First-principles data

substitutional Si on Ta sites at the (10-12) twin boundary of WC-type TaN, on the most open Ta site of the GB, 1 solute/0.69 nm² by r2SCAN (remark: not checked against measurements) -> segregation energy relative to a substitutional site in bulk TaN (negative = favorable segregation) -1.99 eV